Computed values

## clean (0001) surface of ruthenium in comparison with amorphous TiO2 bearing 4.1 OH per square nanometer, initial uptake of (benzene)(1,3-cyclohexadiene)ruthenium with no inhibitor, precursor at 10 Pa
transition-state theory on rev-vdW-DF2//r²SCAN+rVV10 (no better than guessing on published processes) results
remark: this method missed its lab check on sticking probabilities; first steps on ideal surfaces, not a film's selectivity; one patch of a glass that a learned potential made; the limits are for a further step that takes 1 s or no time; this approach missed its lab check on selectivity; uptake on Ru(0001) may be too high; uptake on TiO2 may be too low
lower bound on log10 of the ratio of uptake rates, Ru(0001) to TiO2, at 150 °C: 0.6
lower bound on log10 of the ratio of uptake rates, Ru(0001) to TiO2, at 250 °C: 1.6
lower bound on log10 of the ratio of uptake rates, Ru(0001) to TiO2, at 350 °C: 2.3
upper limit of the log10 uptake-rate ratio Ru(0001)/TiO2 at 150 °C: 6.3
upper limit of the log10 uptake-rate ratio Ru(0001)/TiO2 at 250 °C: 8.8
upper limit of the log10 uptake-rate ratio Ru(0001)/TiO2 at 350 °C: 10.6